GGA-PBEsol predicts that the (110) surface of NbCo2Ga (space group Fm-3m) (8.3 Å film) has an average nearest-neighbor distance ⟨d_NN⟩ of 2.449 Å, an extent of the slab's atomic coordinates along the surface normal of 6.436 Å and a shortest interatomic contact of 2.376 Å.
HSE06 hybrid DFT gives Ca4PBr5(010) surface (space group No. 12) (d_slab = 8.3 Å) an average nearest-neighbor distance ⟨d_NN⟩ of 2.819 Å, an extent of the slab's atomic coordinates along the surface normal of 7.000 Å and a shortest interatomic contact of 2.689 Å.